First-principles data

- decomposition of adsorbed HfCp(N(CH3)2)2 to adsorbed HfCp(N(CH3)2) and adsorbed N(CH3)2 on the Hf/N-terminated (100) surface of HfN: rev-vdW-DF2 (remark: this method puts whole depositions too far uphill) reaction energy with each species adsorbed separately 0.09 eV